compound & symmetry & method & stiffness coefficient c$_{44}$ [GPa] & stiffness coefficient c$_{55}$ [GPa] & stiffness coefficient c$_{66}$ [GPa] & stiffness coefficient c$_{14}$ [GPa] & stiffness coefficient c$_{15}$ [GPa] & stiffness coefficient c$_{16}$ [GPa] \\
\hline
triclinic C$_{12}$H$_{40}$As$_{2}$Mn$_{3}$N$_{8}$S$_{8}$ & P$\bar{1}$, triclinic & r2SCAN+rVV10 & 6.0 & 8.6 & 7.0 & 3.1 & 1.5 & 0.4 \\